With DFT-LDA, we obtain for substitutional Cd on the Zn site (Cd_Zn) in PdZnAl₄ intermetallic (I422) (1 in 4) (remark: doubtful: it includes the strain energy of another functional's geometry) a ΔE_sub of 0.90 eV.
With GGA-PBE, we obtain for Cl substituting for Te in Pb3S2Te (P-3m1) (1 in 4) a ΔE_sub of -0.61 eV.
With r²SCAN, we obtain for substitutional As on the Si site (As_Si) in PdSi (palladium silicide) (P2₁3) (1 in 16) a ΔE_sub of 0.32 eV.
Calculations on Zr substituting for V in TaVC (P-3m1) (1 in 8) with GGA-PBEsol yield a ΔE_sub of 0.37 eV.
Calculations on substitutional Al on the Si site (Al_Si) in GeSi₂N₄ (I4̄2d) (1 in 8) with GGA-PBE (remark: doubtful: it includes the strain energy of another functional's geometry) yield a ΔE_sub of 0.83 eV.
With MACE-MPA-0 (machine-learned potential), we obtain for substitutional C on the N site (C_N) (next to 3 In and 3 Sc) in Sc₂InN₃ (scandium indium nitride) (P3̄m1) (1 in 12) a ΔE_sub of 2.60 eV.
Calculations on substitutional Ti on the Mn site (Ti_Mn) (next to 4 Ni and 8 Pd) in Mn₂Pd₃Ni₃ intermetallic (P4̄m2) (1 in 8) with GGA-PBE yield a ΔE_sub of -1.56 eV.
Calculations on substitutional Cd on the In site (Cd_In) (site 1 of 2) in 3R-InSe (1 in 14) with PBE+D3(BJ) yield a ΔE_sub of 0.68 eV.
Calculations on substitutional Se on the N site (Se_N) (next to 4 Ga) in ordered Ga₀.₈Al₀.₂N (I4̄) (1 in 15) with GGA-PBEsol yield a ΔE_sub of 3.32 eV.
With DFT-LDA, we obtain for substitutional H on the O site (H_O) (site 3 of 5) in In₂GeSiO₇ (Cm) (1 in 21) (remark: doubtful: it includes the strain energy of another functional's geometry) a ΔE_sub of 4.94 eV.
With GGA-PBEsol, we obtain for substitutional Fe on the Ni site (Fe_Ni) in PtNiCuAl₃ intermetallic (R3m) (1 in 4) a ΔE_sub of 0.59 eV.
Calculations on substitutional Ge on the Si site (Ge_Si) (6-fold site) in cubic Si₃N₄ (1 in 12) with PBE+D3 (remark: doubtful: it includes the strain energy of another functional's geometry) yield a ΔE_sub of 3.16 eV.
With MACE-MPA-0+D3(BJ) (machine-learned potential), we obtain for substitutional Cu on the Mg site (Cu_Mg) in ordered Mg₀.₅Zn₀.₅O (P4̄m2) (1 in 8) a ΔE_sub of 4.91 eV.
With SevenNet-0 (machine-learned potential), we obtain for substitutional W on the Mo site (W_Mo) in TaMoN₂ (tantalum molybdenum nitride) (P3̄m1) (1 in 9) a ΔE_sub of 0.31 eV.
Calculations on substitutional W on the Ta site (W_Ta) in KNaTa₂O₆ (potassium sodium tantalum oxide) (P4/mmm) (1 in 6) with DFT-LDA (remark: doubtful: it includes the strain energy of another functional's geometry) yield a ΔE_sub of 2.70 eV.
Calculations on Bi substituting for Se in Zn2SSe (P-4m2) (under -0.8% of biaxial strain in the (001) plane, 1 in 8) with PBE+D3 (remark: doubtful: it includes the strain energy of another functional's geometry) yield a ΔE_sub of 3.24 eV.
With GGA-PBEsol, we obtain for Mo substituting for Ta (site 1 of 2) in LiAgTa2O6 (R3) (1 in 8) a ΔE_sub of 3.74 eV.
Calculations on substitutional Sn on the P site (Sn_P) (site 2 of 5) in Ga₄Al₄P₅As₃ (Cm) (1 in 10) with LAK (remark: doubtful: it includes the strain energy of another functional's geometry) yield a ΔE_sub of 2.98 eV.
Calculations on substitutional In on the Zn site (In_Zn) in Cu₂ZnSiSe₄ (I4̄) (1 in 4) with DFT-LDA (remark: doubtful: it includes the strain energy of another functional's geometry) yield a ΔE_sub of 1.53 eV.
With r²SCAN, we obtain for substitutional Sc on the Ti site (Sc_Ti) in TiNbSiGe (Cm) (1 in 8) (remark: doubtful: it includes the strain energy of another functional's geometry) a ΔE_sub of 0.00 eV.
With GGA-PBE, we obtain for substitutional Al on the Si site (Al_Si) in ordered Ge₀.₇₅Si₀.₂₅ (R3̄m) (1 in 8) a ΔE_sub of 0.38 eV.
Calculations on Al substituting for Si (site 1 of 2) in Si3GeO8 (C2) (1 in 12) with GGA-PBE (remark: doubtful: it includes the strain energy of another functional's geometry) yield a ΔE_sub of 2.18 eV.
With GGA-PBEsol, we obtain for substitutional Au on the Rh site (Au_Rh) in Ru₅Rh₂ intermetallic (C2/m) (1 in 10) a ΔE_sub of 0.69 eV.
Calculations on substitutional Hg on the Ga site (Hg_Ga) (site 2 of 3) in ordered In₀.₂₅Ga₀.₇₅Sb (R3m) (1 in 12) with r²SCAN yield a ΔE_sub of 0.95 eV.
With GGA-PBE, we obtain for Nb substituting for Hf (next to 6 C) in Hf4C3N (Pm-3m) (1 in 16) a ΔE_sub of 0.70 eV.
With PBE+D3(BJ), we obtain for substitutional Sb on the Se site (Sb_Se) (next to 3 Mo) in TaMoS₂Se₂ (P3m1) (1 in 8) a ΔE_sub of 1.77 eV.
With MACE-MPA-0 (machine-learned potential), we obtain for substitutional S on the I site (S_I) in Sr₂H₃I (P3̄m1) (1 in 4) a ΔE_sub of 0.07 eV.
Calculations on H substituting for O in Ag2O (P42/nnm) (under -1.6% of biaxial strain in the (001) plane, 1 in 8) with MACE-MPA-0 (machine-learned potential) yield a ΔE_sub of 1.05 eV.
Calculations on substitutional Te on the I site (Te_I) in AgI (silver iodide) (I4/mmm) (under -0.8% of biaxial strain in the (001) plane, 1 in 16) with GGA-PBEsol yield a ΔE_sub of 1.02 eV.
With GGA-PBEsol, we obtain for Bi substituting for Te in rock-salt PbTe (Fm-3m) (1 in 16) (remark: doubtful) a ΔE_sub of 1.26 eV.
With PET-OMAD-S (machine-learned potential), we obtain for substitutional Sb on the Hf site (Sb_Hf) in ordered Hf₀.₅Zr₀.₅S₂ (P2/m) (1 in 4) (remark: doubtful: it includes the strain energy of another functional's geometry) a ΔE_sub of 4.51 eV.
With vdW-DF-cx, we obtain for substitutional Pb on the Y site (Pb_Y) in LaYO₃ (lanthanum yttrium oxide) (P3m1) (1 in 6) (remark: doubtful: it includes the strain energy of another functional's geometry) a ΔE_sub of 7.29 eV.